| Compound | Symmetry | Case | Method | Remark | Result |
|---|---|---|---|---|---|
| Y3NiZn3Ge2 | P-62m | - | r2SCAN meta-GGA | - | K_0 89 GPa |
| TaV2C2 | R-3m | interstitial Cu | r2SCAN meta-GGA | with one C atom pushed out of its site, with the framework broken | Cu binding energy (one added atom) -2.79 eV |
| BaMg2O3 | Immm | Be interstitial defect (Be_i) | r2SCAN, against HSE06's band edges | with a trapped carrier that spread in a larger cell | energy separation between the deepest defect level and the nearest band edge 0.33 eV |
| silicon diselenide (SiSe2) | P21/c | - | r2SCAN with spin-orbit coupling | - | valence-band-edge spin splitting calculated with r²SCAN 0.000 meV; coefficient of the k-linear term in the valence-band-edge spin splitting calculated with r2SCAN 0.00 eV Å; r2SCAN Rashba fraction of the VBM spin texture 0.00 %; r²SCAN spin-splitting energy ΔE at the CBM 0.000 meV; r2SCAN k-linear spin-splitting coefficient at the CBM 0.00 eV Å |